DFT results

Within r2SCAN meta-GGA, SnPt5 [Cmmm] is found to have an elastic constant (C44) of 63.8 GPa, an elastic constant (C55) of 71.0 GPa and an elastic constant (C66) of 71.3 GPa.
Within r²SCAN+rVV10, AlSe [P-6m2] is found to have an elastic constant (C11) of 100 GPa, an elastic constant (C12) of 27.8 GPa, an elastic constant (C13) of 9.4 GPa, an elastic constant (C33) of 32.1 GPa and an elastic constant (C44) of 8.2 GPa.
C24H38Cu4I6N4O4 [P-1] was studied in r²SCAN+rVV10, where its elastic constant (C45) equals -1.1 GPa, its elastic constant (C46) equals 1.1 GPa and its elastic constant (C56) equals -0.8 GPa.
Within r2SCAN meta-GGA, Ni2Ga2Ge [P-3m1] is found to have an elastic constant (C11) of 208 GPa, an elastic constant (C12) of 99.6 GPa, an elastic constant (C13) of 77.4 GPa, an elastic constant (C33) of 268 GPa, an elastic constant (C44) of 69.8 GPa and an elastic constant (C14) of -2.1 GPa.
Au3Sm3Sb4 [I-43d] was studied in r²SCAN+rVV10, where its elastic constant (C11) equals 147 GPa, its elastic constant (C12) equals 60.5 GPa and its elastic constant (C44) equals 48.1 GPa.
Pt3Pd4Cr [Immm] was studied in r2SCAN meta-GGA, where its elastic constant (C44) equals 81.4 GPa, its elastic constant (C55) equals 93.0 GPa and its elastic constant (C66) equals 84.9 GPa.
In4AuLa [Cmcm] was studied in r2SCAN meta-GGA, where its elastic constant (C11) equals 106 GPa, its elastic constant (C12) equals 38.9 GPa, its elastic constant (C13) equals 60.7 GPa, its elastic constant (C22) equals 110 GPa, its elastic constant (C23) equals 43.1 GPa and its elastic constant (C33) equals 88.1 GPa.
Ni2Ta2GeSi [Pmc21] was studied in r2SCAN meta-GGA, where its elastic constant (C44) equals 80.0 GPa, its elastic constant (C55) equals 102 GPa and its elastic constant (C66) equals 137 GPa.
Within r2SCAN meta-GGA, Pd4As [P-421c] is found to have an elastic constant (C11) of 218 GPa, an elastic constant (C12) of 134 GPa, an elastic constant (C13) of 142 GPa, an elastic constant (C33) of 194 GPa, an elastic constant (C44) of 29.1 GPa and an elastic constant (C66) of 46.4 GPa.
Within r²SCAN+U+rVV10, C2H8N2O7V2Zn2 [P21] is found to have an elastic constant (C44) of 23.5 GPa, an elastic constant (C55) of 20.3 GPa, an elastic constant (C66) of 28.3 GPa, an elastic constant (C15) of 6.5 GPa, an elastic constant (C25) of 7.2 GPa and an elastic constant (C35) of 11.7 GPa.
Within r²SCAN+U, VP2O6 [C2/c] is found to have an elastic constant (C11) of 161 GPa, an elastic constant (C12) of 79.4 GPa, an elastic constant (C13) of 35.0 GPa, an elastic constant (C22) of 133 GPa, an elastic constant (C23) of 37.0 GPa and an elastic constant (C33) of 219 GPa.
Within r2SCAN meta-GGA, CrMoY2C3 [Cm] is found to have an elastic constant (C46) of 17.6 GPa.
ScBr2Cl [C2/m] was studied in r²SCAN+rVV10, where its elastic constant (C46) equals -1.1 GPa.
C6H12N2S2 [P21/c] was studied in r²SCAN+rVV10, where its elastic constant (C46) equals -3.3 GPa.
Within r²SCAN+rVV10, C12H12Cl4CuN2 [P-1] is found to have an elastic constant (C44) of 16.2 GPa, an elastic constant (C55) of 6.5 GPa, an elastic constant (C66) of 3.6 GPa, an elastic constant (C14) of -4.6 GPa, an elastic constant (C15) of 0.7 GPa and an elastic constant (C16) of 0.6 GPa.
Within r²SCAN+rVV10, Sn2CuMgAs4 [I-4] is found to have an elastic constant (C16) of 0.0 GPa.
Within r2SCAN meta-GGA, Al2Sr3Si4 [C2/m] is found to have an elastic constant (C11) of 103 GPa, an elastic constant (C12) of 32.8 GPa, an elastic constant (C13) of 25.3 GPa, an elastic constant (C22) of 125 GPa, an elastic constant (C23) of 38.3 GPa and an elastic constant (C33) of 122 GPa.
AuCa2Sr [Pnma] was studied in r2SCAN meta-GGA (remark: elastically unstable), where its elastic constant (C11) equals 47.5 GPa, its elastic constant (C12) equals 23.2 GPa, its elastic constant (C13) equals 20.6 GPa, its elastic constant (C22) equals 21.0 GPa, its elastic constant (C23) equals 11.7 GPa and its elastic constant (C33) equals 31.9 GPa.
Within r2SCAN meta-GGA, Ti2AuIn [P4/mmm] is found to have an elastic constant (C11) of 165 GPa, an elastic constant (C12) of 117 GPa, an elastic constant (C13) of 101 GPa, an elastic constant (C33) of 175 GPa, an elastic constant (C44) of 82.3 GPa and an elastic constant (C66) of 88.7 GPa.
Within r²SCAN+U, FeCoLaCaO6 [Pc] is found to have an elastic constant (C44) of 97.0 GPa, an elastic constant (C55) of 94.2 GPa, an elastic constant (C66) of 75.8 GPa, an elastic constant (C15) of -0.9 GPa, an elastic constant (C25) of 0.5 GPa and an elastic constant (C35) of -0.5 GPa.
Co2SmB2 [I4/mmm] was studied in r2SCAN meta-GGA, where its elastic constant (C11) equals 338 GPa, its elastic constant (C12) equals 104 GPa, its elastic constant (C13) equals 83.2 GPa, its elastic constant (C33) equals 212 GPa, its elastic constant (C44) equals 91.0 GPa and its elastic constant (C66) equals 153 GPa.
RhIrGa2 [P4/mmm] was studied in r2SCAN meta-GGA, where its elastic constant (C11) equals 314 GPa, its elastic constant (C12) equals 188 GPa, its elastic constant (C13) equals 184 GPa, its elastic constant (C33) equals 310 GPa, its elastic constant (C44) equals 77.7 GPa and its elastic constant (C66) equals 79.5 GPa.
Within r2SCAN meta-GGA, Ni2Gd3 [C2/m] is found to have an elastic constant (C46) of 0.9 GPa.
Within r²SCAN+rVV10, Sn4SbSe3 [I4/mmm] is found to have an elastic constant (C11) of 118 GPa, an elastic constant (C12) of 39.1 GPa, an elastic constant (C13) of 14.6 GPa, an elastic constant (C33) of 127 GPa, an elastic constant (C44) of 14.9 GPa and an elastic constant (C66) of 14.6 GPa.